First-principles data

With G0W0@ωB97X-D3(BJ)//ωB97X-D3(BJ), we obtain for gaseous SH(OiPr) (name: hydrido(isopropoxo)sulfur) an ionization energy of occupied level 1, counted from the highest, degenerate levels grouped of 9.4 eV, an ionization energy of occupied level 2, counted from the highest, degenerate levels grouped of 10.7 eV, an ionization energy of occupied level 3, counted from the highest, degenerate levels grouped of 12.2 eV, an ionization energy of occupied level 4, counted from the highest, degenerate levels grouped of 12.8 eV, an ionization energy of occupied level 5, counted from the highest, degenerate levels grouped of 13.4 eV and an ionization energy of occupied level 6, counted from the highest, degenerate levels grouped of 13.9 eV. Calculations on gaseous AlFCl (name: chlorofluoroaluminium) with G0W0@ωB97X-D3(BJ)//ωB97X-D3(BJ) (remark: not checked against measurements) yield an ionization energy of occupied level 1, counted from the highest, degenerate levels grouped of 9.4 eV, an ionization energy of occupied level 2, counted from the highest, degenerate levels grouped of 12.5 eV, an ionization energy of occupied level 3, counted from the highest, degenerate levels grouped of 14.0 eV, an ionization energy of occupied level 4, counted from the highest, degenerate levels grouped of 14.5 eV, an ionization energy of occupied level 5, counted from the highest, degenerate levels grouped of 15.3 eV and an ionization energy of occupied level 6, counted from the highest, degenerate levels grouped of 16.9 eV. Calculations on gaseous YMeCl2 (name: dichloro(methyl)yttrium) with G0W0@ωB97X-D3(BJ)//ωB97X-D3(BJ) (remark: not checked against measurements) yield an ionization energy of occupied level 1, counted from the highest, degenerate levels grouped of 9.6 eV, an ionization energy of occupied level 2, counted from the highest, degenerate levels grouped of 11.6 eV, an ionization energy of occupied level 3, counted from the highest, degenerate levels grouped of 11.8 eV, an ionization energy of occupied level 4, counted from the highest, degenerate levels grouped of 12.1 eV, an ionization energy of occupied level 5, counted from the highest, degenerate levels grouped of 12.6 eV and an ionization energy of occupied level 6, counted from the highest, degenerate levels grouped of 13.7 eV. With G0W0@ωB97X-D3(BJ)//ωB97X-D3(BJ), we obtain for gaseous Mg(CF3)Cl (name: chloro(trifluoromethyl)magnesium) an ionization energy of occupied level 1, counted from the highest, degenerate levels grouped of 11.3 eV.